Relaxed structures from a DFT study of these cases:
- the (112)[1-10] symmetric tilt grain boundary in C11b WSi2; pulled along its normal at 0 K with the lateral lattice held, 42-site bicrystal 4.5 Å across at its narrowest with boundaries 14 Å apart
- a perfect crystal of C11b WSi2; pulled normal to (112) at 0 K with the lateral lattice held and no shear, in its smallest cell

They can include metastable forms, forms that only their symmetry keeps from distorting, and reference structures, such as a clean host or a free molecule. Many lattices were held, and may come from another functional. Learned potentials proposed many of the starting structures, and made any amorphous part.

A periodic cell (28 Si and 14 W atoms), relaxed in RPBE with the lattice held, which leaves a tensile stress of 21.6 GPa along z:
42
Lattice="4.5887 0 0 0 4.5611 0 0 0 31.1268" pbc="T T T"
W 1.143 0.392 0.013
Si 3.437 4.035 1.241
Si 1.143 2.659 1.424
W 3.438 1.68 2.56
Si 1.143 0.581 3.25
Si 3.438 3.952 3.932
W 1.144 2.837 4.643
Si 3.438 1.692 5.295
Si 1.144 0.55 6.041
W 3.438 3.985 6.737
Si 1.144 2.851 7.401
Si 3.438 1.701 8.151
W 1.144 0.567 8.813
Si 3.438 4.002 9.51
Si 1.144 2.86 10.257
W 3.438 1.715 10.905
Si 1.144 0.603 11.625
Si 3.438 3.966 12.296
W 1.144 2.874 12.996
Si 3.438 1.901 14.153
Si 1.144 0.52 14.318
W 3.438 4.169 15.561
Si 1.144 0.521 16.804
Si 3.438 1.902 16.969
W 1.143 2.876 18.125
Si 3.438 3.968 18.826
Si 1.143 0.605 19.496
W 3.437 1.717 20.217
Si 1.143 2.863 20.865
Si 3.437 4.005 21.612
W 1.143 0.57 22.309
Si 3.437 1.705 22.97
Si 1.143 2.855 23.722
W 3.437 3.989 24.384
Si 1.143 0.555 25.08
Si 3.437 1.697 25.827
W 1.143 2.843 26.476
Si 3.437 3.955 27.194
Si 1.143 0.592 27.865
W 3.437 1.684 28.567
Si 1.143 2.657 29.729
Si 3.437 4.039 29.885

A periodic cell (28 Si and 14 W atoms), relaxed in RPBE with the lattice held, which leaves a tensile stress of 22.7 GPa along z:
42
Lattice="4.5887 0 0 0 4.5611 0 0 0 31.5551" pbc="T T T"
W 1.145 0.35 0.028
Si 3.439 4.027 1.268
Si 1.144 2.626 1.427
W 3.439 1.672 2.625
Si 1.144 0.593 3.354
Si 3.438 3.941 3.989
W 1.144 2.837 4.746
Si 3.438 1.69 5.385
Si 1.144 0.55 6.14
W 3.438 3.985 6.835
Si 1.144 2.849 7.501
Si 3.438 1.701 8.257
W 1.144 0.565 8.921
Si 3.438 4.001 9.616
Si 1.143 2.86 10.374
W 3.438 1.713 11.007
Si 1.143 0.613 11.776
Si 3.438 3.95 12.397
W 1.144 2.882 13.142
Si 3.437 1.94 14.374
Si 1.143 0.53 14.5
W 3.438 4.215 15.772
Si 1.143 0.533 17.04
Si 3.437 1.942 17.171
W 1.143 2.888 18.398
Si 3.437 3.958 19.142
Si 1.143 0.62 19.764
W 3.438 1.721 20.531
Si 1.143 2.869 21.166
Si 3.438 4.01 21.924
W 1.144 0.576 22.617
Si 3.438 1.712 23.283
Si 1.143 2.861 24.039
W 3.438 3.998 24.704
Si 1.143 0.564 25.397
Si 3.438 1.704 26.156
W 1.143 2.853 26.788
Si 3.438 3.951 27.561
Si 1.144 0.62 28.175
W 3.438 1.684 28.929
Si 1.144 2.622 30.183
Si 3.439 4.036 30.286

A periodic cell (28 Si and 14 W atoms), relaxed in RPBE with the lattice held, which leaves a tensile stress of 23.2 GPa along z:
42
Lattice="4.5887 0 0 0 4.5611 0 0 0 31.7693" pbc="T T T"
W 1.147 0.331 0.028
Si 3.441 4.029 1.284
Si 1.147 2.611 1.419
W 3.441 1.674 2.661
Si 1.147 0.61 3.415
Si 3.442 3.941 4.022
W 1.147 2.845 4.807
Si 3.442 1.697 5.437
Si 1.147 0.557 6.198
W 3.441 3.992 6.892
Si 1.147 2.856 7.559
Si 3.441 1.708 8.316
W 1.147 0.571 8.983
Si 3.441 4.006 9.676
Si 1.147 2.867 10.439
W 3.441 1.718 11.067
Si 1.147 0.624 11.856
Si 3.441 3.949 12.457
W 1.147 2.892 13.221
Si 3.442 1.963 14.486
Si 1.147 0.539 14.595
W 3.441 4.241 15.883
Si 1.147 0.545 17.159
Si 3.442 1.964 17.279
W 1.146 2.899 18.534
Si 3.441 3.96 19.293
Si 1.146 0.632 19.898
W 3.441 1.728 20.683
Si 1.147 2.877 21.312
Si 3.441 4.018 22.075
W 1.146 0.583 22.767
Si 3.441 1.721 23.436
Si 1.146 2.869 24.193
W 3.44 4.007 24.859
Si 1.146 0.573 25.552
Si 3.441 1.713 26.316
W 1.147 2.862 26.94
Si 3.441 3.954 27.74
Si 1.146 0.638 28.329
W 3.441 1.687 29.105
Si 1.147 2.608 30.402
Si 3.441 4.038 30.484

A periodic cell (2 Si and 1 W atoms), relaxed in r2SCAN with the lattice held, which leaves a tensile stress of 0.1 GPa along z:
3
Lattice="-2.2719 1.1428 1.9635 2.2719 1.1428 1.9635 0 4.5164 0" pbc="T T T"
W 0 0 0
Si 0 2.258 1.314
Si 0 4.544 2.613

A periodic cell (2 Si and 1 W atoms), relaxed in r2SCAN with the lattice held, which leaves a tensile stress of 13.8 GPa along z:
3
Lattice="-2.2719 1.1428 2.0224 2.2719 1.1428 2.0224 0 4.5164 0" pbc="T T T"
W 0 0 0
Si 0 2.255 1.357
Si 0 4.547 2.687

A periodic cell (2 Si and 1 W atoms), relaxed in r2SCAN with the lattice held, which leaves a tensile stress of 24.0 GPa along z:
3
Lattice="-2.2719 1.1428 2.0813 2.2719 1.1428 2.0813 0 4.5164 0" pbc="T T T"
W 0 0 0
Si 0 2.251 1.396
Si 0 4.551 2.766

A periodic cell (2 Si and 1 W atoms), relaxed in r2SCAN with the lattice held, which leaves a tensile stress of 31.2 GPa along z:
3
Lattice="-2.2719 1.1428 2.1402 2.2719 1.1428 2.1402 0 4.5164 0" pbc="T T T"
W 0 0 0
Si 0 2.245 1.428
Si 0 4.557 2.853

A periodic cell (2 Si and 1 W atoms), relaxed in r2SCAN with the lattice held, which leaves a tensile stress of 35.6 GPa along z:
3
Lattice="-2.2719 1.1428 2.1991 2.2719 1.1428 2.1991 0 4.5164 0" pbc="T T T"
W 0 0 0
Si 0 2.235 1.445
Si 0 4.567 2.953

A periodic cell (2 Si and 1 W atoms), relaxed in r2SCAN with the lattice held, which leaves a tensile stress of 37.0 GPa along z:
3
Lattice="-2.2719 1.1428 2.258 2.2719 1.1428 2.258 0 4.5164 0" pbc="T T T"
W 0 0 0
Si 0 2.217 1.441
Si 0 4.585 3.075

A periodic cell (2 Si and 1 W atoms), relaxed in r2SCAN with the lattice held, which leaves a tensile stress of 35.2 GPa along z:
3
Lattice="-2.2719 1.1428 2.3169 2.2719 1.1428 2.3169 0 4.5164 0" pbc="T T T"
W 0 0 0
Si 0 2.196 1.414
Si 0 4.606 3.22

A periodic cell (2 Si and 1 W atoms), relaxed in r2SCAN with the lattice held, which leaves a tensile stress of 31.5 GPa along z:
3
Lattice="-2.2719 1.1428 2.3758 2.2719 1.1428 2.3758 0 4.5164 0" pbc="T T T"
W 0 0 0
Si 0 2.177 1.377
Si 0 4.625 3.374

A periodic cell (2 Si and 1 W atoms), relaxed in r2SCAN with the lattice held, which leaves a tensile stress of 28.1 GPa along z:
3
Lattice="-2.2719 1.1428 2.4347 2.2719 1.1428 2.4347 0 4.5164 0" pbc="T T T"
W 0 0 0
Si 0 2.163 1.353
Si 0 4.639 3.516

A periodic cell (2 Si and 1 W atoms), relaxed in r2SCAN with the lattice held, which leaves a tensile stress of 36.6 GPa along z:
3
Lattice="-2.2719 1.1428 2.2875 2.2719 1.1428 2.2875 0 4.5164 0" pbc="T T T"
W 0 0 0
Si 0 2.207 1.43
Si 0 4.595 3.145

A periodic cell (2 Si and 1 W atoms), relaxed in r2SCAN with the lattice held, which leaves a tensile stress of 36.9 GPa along z:
3
Lattice="-2.2719 1.1428 2.2728 2.2719 1.1428 2.2728 0 4.5164 0" pbc="T T T"
W 0 0 0
Si 0 2.212 1.436
Si 0 4.59 3.109

A periodic cell (2 Si and 1 W atoms), relaxed in PBEsol with the lattice held, which leaves a tensile stress of 0.3 GPa along z:
3
Lattice="-2.2696 1.1416 1.9615 2.2696 1.1416 1.9615 0 4.5119 0" pbc="T T T"
W 0 0 0
Si 0 2.257 1.312
Si 0 4.538 2.611
